| Compound | Case | Theory | Delta loading [mmol/g] |
|---|---|---|---|
| SiO₂ ferrierite (290 K, 2 bar) | CF₄/N₂ mixture with 10% CF₄, desorption pressure 0.02 bar | VASP (rev-vdW-DF2) | 0.242 |
| GaPO₄ cancrinite framework at a temperature of 333 K and a pressure of 8 bar | CF₄/N₂ mixture with 10% CF₄, desorption pressure 0.02 bar | VASP (rev-vdW-DF2) | 0.441 |